PBE0-D3(BJ)//ωB97X-D3(BJ) run on the gas-phase ligand exchange Ti(CH3)2Cp2 + Si2H6 → TiH(CH3)Cp2 + CH3SiH2SiH3 (remark: not checked against measurements) finished: reaction enthalpy at 298 K = -31.8 kJ/mol
PBE0-D3(BJ)//ωB97X-D3(BJ) run on the gas-phase oxidative addition NbHCp2 + HI → NbH2Cp2I (remark: the same calculation in ωB97M-V missed its lab check on transition metals' reaction enthalpies) finished: reaction enthalpy at 298 K = -186.0 kJ/mol
CCSD(T)//ωB97X-D3(BJ) run on insertion GaF3(g) + SiHCl(g) → Ga(SiHClF)F2(g) finished: reaction enthalpy at 298 K = -271.9 kJ/mol
r2SCAN-D4//ωB97X-D3(BJ) run on the gas-phase protolysis TiCpCl3 + CH3OH → Ti(CH3O)Cl3 + CpH (remark: the same calculation in ωB97M-V missed its lab check on transition metals' reaction enthalpies) finished: reaction enthalpy at 298 K = 0.6 kJ/mol
PW6B95-D3(BJ)//ωB97X-D3(BJ) run on insertion RhH(CO)4(g) + SiHCl(g) → Rh(SiH2Cl)(CO)4(g) (remark: the same calculation in ωB97M-V missed its lab check on transition metals' reaction enthalpies) finished: reaction enthalpy at 298 K = -236.7 kJ/mol
ωB97M-V//ωB97X-D3(BJ) run on protonolysis reaction MoH3Cl2(g) + H2(g) → MoH4Cl(g) + HCl(g) (remark: this method missed its lab check on transition metals' reaction enthalpies) finished: reaction enthalpy at 298 K = 139.1 kJ/mol, Gibbs energy of reaction at 100 °C and 1 bar = 129.8 kJ/mol, Gibbs energy of reaction at 200 °C and 1 bar = 127.4 kJ/mol, Gibbs energy of reaction at 300 °C and 1 bar = 125.1 kJ/mol, Gibbs energy of reaction at 400 °C and 1 bar = 122.8 kJ/mol
ωB97M-V//ωB97X-D3(BJ) run on bimolecular oxidative-addition reaction between W(CO)5(g) and HF(g) producing WHF(CO)5(g) (remark: this method missed its lab check on transition metals' reaction enthalpies; the path may end in a higher isomer of the product) finished: reaction enthalpy at 298 K = -81.4 kJ/mol, Gibbs energy of reaction at 100 °C and 1 bar = -34.0 kJ/mol, Gibbs energy of reaction at 200 °C and 1 bar = -21.2 kJ/mol, Gibbs energy of reaction at 300 °C and 1 bar = -8.6 kJ/mol, Gibbs energy of reaction at 400 °C and 1 bar = 3.9 kJ/mol
r2SCAN-D4//ωB97X-D3(BJ) run on insertion SiHCl3(g) + SiHCl(g) → SiHCl2SiHCl2(g) finished: reaction enthalpy at 298 K = -199.8 kJ/mol
PBE0-D3(BJ)//ωB97X-D3(BJ) run on the gas-phase protolysis Hf(N(CH3)2)4 + HI → Hf(N(CH3)2)3I + HN(CH3)2 (remark: the same calculation in ωB97M-V missed its lab check on transition metals' reaction enthalpies) finished: reaction enthalpy at 298 K = -114.9 kJ/mol
PBE0-D3(BJ)//ωB97X-D3(BJ) run on the gas-phase protolysis Ti(N(CH3)2)2Cl2 + HCl → Ti(N(CH3)2)Cl3 + HN(CH3)2 (remark: the same calculation in ωB97M-V missed its lab check on transition metals' reaction enthalpies) finished: reaction enthalpy at 298 K = -49.7 kJ/mol
PBE0-D3(BJ)//ωB97X-D3(BJ) run on gas-phase protolysis Pt(CH3O)(MeCp)(CH3)2 + CH3OH → Pt(CH3O)2(MeCp)(CH3) + CH4 (remark: the same calculation in ωB97M-V missed its lab check on transition metals' reaction enthalpies) finished: reaction enthalpy at 298 K = 26.6 kJ/mol
r2SCAN-D4//ωB97X-D3(BJ) run on protonolysis reaction InF3(g) + CH3CH2OH(g) → In(CH3CH2O)F2(g) + HF(g) finished: reaction enthalpy at 298 K = 16.0 kJ/mol
PBE0-D3(BJ)//ωB97X-D3(BJ) run on gas-phase reaction MoF6 + Si(NH2)4 → Mo(NHSi(NH2)3)F5 + HF, second reactant: a molecular model of an amino group; surface modeled: silicon nitride (remark: not checked against measurements; the new group bends back onto the metal, which a surface may not allow) finished: reaction enthalpy at 298 K = -1.2 kJ/mol
PBE0-D3(BJ)//ωB97X-D3(BJ) run on gas-phase MoO2F2 + (CH3)2NNH2 ⟶ MoO2(CH3N(CH3)NH)F + HF (remark: the same calculation in ωB97M-V missed its lab check on transition metals' reaction enthalpies) finished: reaction enthalpy at 298 K = 0.9 kJ/mol
r2SCAN-D4//ωB97X-D3(BJ) run on gas-phase ligand exchange Mo(N(CH3)2)4 + AlCl3 → Mo(N(CH3)2)3Cl + Al(N(CH3)2)Cl2 (remark: not checked against measurements) finished: reaction enthalpy at 298 K = -13.9 kJ/mol
r2SCAN-D4//ωB97X-D3(BJ) run on bimolecular oxidative-addition reaction between Mo(C6H6)(CO)2(g) and CH3OH(g) producing MoH(C6H6)(CH3O)(CO)2(g) (remark: the same calculation in ωB97M-V missed its lab check on transition metals' reaction enthalpies; the path may end in a higher isomer of the product) finished: reaction enthalpy at 298 K = -73.3 kJ/mol
PBE0-D3(BJ)//ωB97X-D3(BJ) run on gas-phase protolysis Pt(CH3)3Cp + CH3CH2OH → Pt(CH3CH2O)(CH3)2Cp + CH4 (remark: the same calculation in ωB97M-V missed its lab check on transition metals' reaction enthalpies) finished: reaction enthalpy at 298 K = 25.4 kJ/mol
ωB97M-V//ωB97X-D3(BJ) run on gas-phase abstraction Ir(EtCp)(CO)2 + H → Ir(cyclo[C(CHCH3)CHCHCHCH])(CO)2 + H2 (remark: this method missed its lab check on transition metals' reaction enthalpies) finished: reaction enthalpy at 298 K = -58.5 kJ/mol, Gibbs energy of reaction at 100 °C and 1 bar = -70.3 kJ/mol, Gibbs energy of reaction at 200 °C and 1 bar = -73.6 kJ/mol, Gibbs energy of reaction at 300 °C and 1 bar = -77.0 kJ/mol, Gibbs energy of reaction at 400 °C and 1 bar = -80.4 kJ/mol
CCSD(T)//ωB97X-D3(BJ) run on the gas-phase protolysis MoCl2F3 + HF → MoClF4 + HCl (remark: the same calculation in ωB97M-V missed its lab check on transition metals' reaction enthalpies) finished: reaction enthalpy at 298 K = -1.7 kJ/mol
PBE0-D3(BJ)//ωB97X-D3(BJ) run on protonolysis reaction WO2ClI(g) + HI(g) → WO2I2(g) + HCl(g) (remark: the same calculation in ωB97M-V missed its lab check on transition metals' reaction enthalpies) finished: reaction enthalpy at 298 K = 1.4 kJ/mol
PW6B95-D3(BJ)//ωB97X-D3(BJ) run on the gas-phase addition Nb((CH3)3CN)(N(CH3)2)3 + Si2H6 → Nb(SiH3NC(CH3)3)(N(CH3)2)3(SiH3) (remark: not checked against measurements) finished: reaction enthalpy at 298 K = -15.7 kJ/mol
r2SCAN-D4//ωB97X-D3(BJ) run on protonolysis reaction HfCl3F(g) + HF(g) → HfCl2F2(g) + HCl(g) (remark: the same calculation in ωB97M-V missed its lab check on transition metals' reaction enthalpies) finished: reaction enthalpy at 298 K = -25.7 kJ/mol
CCSD(T)//ωB97X-D3(BJ) run on the gas-phase protolysis Nb(CH3)3Cl2 + HCOOH → Nb(HCOO)(CH3)3Cl + HCl (remark: the same calculation in ωB97M-V missed its lab check on transition metals' reaction enthalpies) finished: reaction enthalpy at 298 K = 6.4 kJ/mol
PW6B95-D3(BJ)//ωB97X-D3(BJ) run on bimolecular oxidative-addition reaction between Ru(CH2CHCHCH2)(CO)2(g) and HBr(g) producing RuH(CH2CHCHCH2)Br(CO)2(g) (remark: the same calculation in ωB97M-V missed its lab check on transition metals' reaction enthalpies; a species has a lower, rearranged form) finished: reaction enthalpy at 298 K = -113.4 kJ/mol